monoclinic NpAcK2S4 (P2/m, No. 10) by r2SCAN+rVV10 -> energy above hull 11 meV/atom, cohesive energy 4.92 eV/atom, density 4.81 g/cm³, formation energy with spin-orbit coupling -2.028 eV/atom
hexagonal Sn2Co3La (P63/mmc, No. 194) by r2SCAN meta-GGA -> reflectance (450 nm) 44 %, reflectance (550 nm) 48 %, reflectance (633 nm) 49 %, reflectance (650 nm) 52 %
trigonal Re2MnK3O9 (P-3m1, No. 164) by r2SCAN+U -> magnetisation 0.25 T, spin polarisation at Fermi level -97 %
monoclinic Ni8SiAs2 (C2/m, No. 12) by r2SCAN meta-GGA -> interband ε2 (3 eV) 10, interband ε2 (5 eV) 7.8